Calculated properties

Ge_Mo in MoSi2(112) (tetragonal, Si-terminated, site depth 5.0 Å)
functional: RPBE on rescaled rev-vdW-DF2 geometries
remark: the same calculation in rev-vdW-DF2 missed its lab check on pure metals
substitution energy (Ge taken from solid Ge, Mo returned to solid Mo): 4.43 eV